First-principles data

Crystal  Space group  Case  Functional  BEEF-vdW adsorption energy of OH [eV]
(111) Ba₂ZnWO₆ surface  Fm3̄m  slab: large  BEEF-vdW, on RPBE's structures  0.74